r²SCAN+rVV10 gives tricarbonyl(cycloheptatriene)molybdenum adsorbed on a full inhibitor layer of butylphosphonic acid (bound by BuPO3H2 + OH* → PC4H10O3* + H2O; 3.4 per nm²) on amorphous SiO2 with 4.1 OH/nm² (1.45 nm² cell) (remark: one patch of a glass that a learned potential made; the slab has a lower form) a nearest-neighbour distance from the molecule's H to inhibitor O of 2.38 Å, a z(Mo, precursor) − z(top heavy atom, undisturbed layer) of 0.4 Å and a net Bader charge on the adsorbed molecule of -0.01 e. r²SCAN+rVV10 predicts that tricarbonyl(2,3-dimethylbutadiene)ruthenium adsorbed on a full inhibitor layer of acetylacetone (enol) (bound by Hacac + NH2* → C5H7O2* + NH3; 3.4 per nm²) on amorphous Si3N4 with 4.3 NH2 and 4.3 NH per nm² (1.16 nm² cell) (remark: one patch of a glass that a learned potential made; the slab has a lower form) has a nearest-neighbour distance from the molecule's H to inhibitor O of 2.34 Å, a z(Ru, precursor) − z(top heavy atom, undisturbed layer) of 2.1 Å and a net Bader charge on the adsorbed molecule of 0.00 e.